Formula & Symmetry & Case & Method & Remark & Result \\
\hline
ZrAl3-type InPd3 & I4/mmm & -0.5% isotropic strain within the (001) plane & GGA-PBEsol & - & atomic volume 15.6 Å³/atom \\
cubic Zn12Mo & Im-3 & - & GGA-PBEsol & - & lowest Γ-point phonon frequency excluding acoustic modes (imaginary reported as negative) 39.71 cm^-1 \\
rhombohedral Li3O2 & R-3m & - & RPA@r2SCAN & doubtful: it includes the strain energy of another functional's geometry & E_form -1.31 eV per atom \\
CuAgIn2S3Te & Cm & - & HSE & - & calculated density 5.185 g/cm^3; mean nearest-neighbor separation 2.440 angstrom; a 8.152 angstrom; lattice parameter b 8.343 angstrom; cell parameter along the c axis 7.110 angstrom; interaxial angle β in the conventional cell 124.1 degrees \\
rhombohedral Al2LiIO6 & R3 & - & HSE & - & calculated energy band gap 4.35 eV \\
monoclinic LuS2 & P21/c & - & HSE & - & calculated direct band gap 2.094 eV \\
InGa4N2As3 & Imm2 & - & LDA & - & calculated energy band gap 0.00 eV \\
trigonal Sb4TeSe3Cl4 & P3m1 & -1.6% isotropic strain within the (0001) plane & DD-RSH-CAM & - & calculated direct band gap 1.872 eV \\